Simulation summary

[Sc(C$_{3}$H$_{3}$O$_{4}$)(H$_{2}$O)$_{5}$]2+ cation in aqueous media, pentagonal bipyramidal, singlet, ligand bound by 2 carboxyl O, protonated at carboxyl O; ligand, in any protonation state: malonate by ωB97M-V/SMD//B3LYP-D4 with no outer waters → q$_{IAO}$(Sc) 1.49 e, Knizia IAO charge on the malonate ligand -0.48 e, average IAO charge per water ligand 0.20 e, IAO charge on the most positive H 0.447 e